Computed values

When Zr on Si's site next to interstitial O in alpha-quartz SiO2 (P3221) (in its lowest form at each charge) is calculated with hybrid DFT (HSE06) (remark: depends on the cell's size; not checked against measurements), the change in formation energy at a hydrostatic volume change of -1.5% (charge -2, Fermi level at the valence band top) is 138 meV, the change in formation energy at a hydrostatic volume change of +1.5% (charge -2, Fermi level at the valence band top) is -148 meV, the change in formation energy at -2% biaxial strain in the (001) plane (charge -2, Fermi level at the valence band top) is 347 meV, the change in formation energy at -1% strain under uniaxial stress along [100] in the most favourable orientation (charge -2, Fermi level at the valence band top) is 0 meV and the change in formation energy at +1% strain under uniaxial stress along [100] in the most favourable orientation (charge -2, Fermi level at the valence band top) is -168 meV.
We ran PBEsol on HSE06 geometries on the Ag_Hf defect in monoclinic hafnium(IV) oxide (charge -2, spin 1/2, about C1 symmetry, nucleus: Hf with 7 O at 1.97 to 2.25 Å, 3.82 Å from the atom with the most spin) and found that its net spin on the atom (in its Voronoi cell) is 0.009 electrons.
When the P_O defect in beta-gallium sesquioxide (O site in a shell of 4 Ga, mean radius 2.01 Å, charge states +4 and +3 with net moments of 1 μB and 0 μB respectively) is calculated with DD-r2SCAN (remark: it has rearranged away from the named sites; one charge is never the lowest (negative U); the same atoms are lower as another defect; an unsure charge correction; one vibration describes it poorly; the host also self-traps holes; such values missed their lab check), the emission width at 0 K (hole capture at charge +3) is 0.44 eV.
When cyclo[C(CO)CHCHCHCH] adsorbed on Rh(100) is calculated with optB88-vdW//rev-vdW-DF2 (remark: the same calculation in rev-vdW-DF2 missed its lab check), the adsorption energy (negative if bound) is -3.79 eV and the formation energy (against H2O(g), CH4(g) and H2(g)) is 5.28 eV.